| formula | symmetry | case | expt. | theory | result |
|---|---|---|---|---|---|
| Sr₄SiGe₃ | Cm | - | - | r²SCAN | formation energy from the elements -0.68 eV/atom |
| HfAlGe | Cmcm | (001) biaxial strain, ε = -1.5% | - | LDA (VWN) | N(E) within ~0.2 eV of EF 0.439 states/eV per atom |
| GdY₂Zn₆Al₆ | Fmmm | - | - | HISS | computed band gap 0.00 eV |
| CdSe (cadmium selenide) | P6₃/mmc | C2/m symmetry prior to optimization | - | SCAN+rVV10 | E − E(NiAs-type) -20.01 meV atom⁻¹ |
| Ag2CuSn | P4/mmm | - | - | r²SCAN | calculated density 9.548 g/cm3; average nearest-neighbor distance ⟨dNN⟩ 2.849 Å; lattice parameter a 4.029 Å; c lattice constant 4.263 Å; mean bond length between the Ag site and its 12 nearest neighbours 2.905 Å |
| NbS (niobium monosulfide) | P6₃/mmc | wurtzite-type initial configuration | - | r²SCAN | average vF 3.741 10⁵ m/s; E − E(NiAs-type) 470.9 meV atom⁻¹ |
| Ba2ReNiO6 | Fm-3m | on the lattice of Ba2UNiO6 | unstrained Ba2ReNiO6 (six-layer hexagonal, P3m1): ordered moment 1.6 μB (for Ni, along c, neutron powder diffraction) | r²SCAN | N(E) within ~0.2 eV of EF 0.607 states/eV per atom; spin polarization near EF 63.89 %; highest spin moment of any atom 1.700 Bohr magnetons |
| CdHg₂ZnO₄ | Cmmm | - | - | LDA | computed band gap 0.00 eV |